{"formula": "Ca15Bi32SnO64", "sg": "C2/m", "xc": "hybrid DFT (HSE06)", "calculated band gap with spin-orbit coupling [eV]": 1.40}
{"formula": "monoclinic Y₁₂In₁₁AlS₃₆ (yttrium indium aluminum sulfide)", "sg": "Pm", "xc": "HSE06+D3", "calculated band gap with spin-orbit coupling [eV]": 3.00, "density [g/cm³]": 3.75, "energy above competing phases [meV/atom]": 122}
{"formula": "monoclinic Pr₁₅TmI₁₆O₈₀", "sg": "C2", "xc": "hybrid DFT (HSE06)", "remark": "4f levels left out", "calculated band gap with spin-orbit coupling [eV]": 3.16}
{"formula": "Sc11GaAl12N24", "sg": "Pm", "xc": "hybrid DFT (HSE06)", "calculated band gap with spin-orbit coupling [eV]": 4.41, "density [g/cm³]": 3.52, "energy above competing phases [meV/atom]": 187}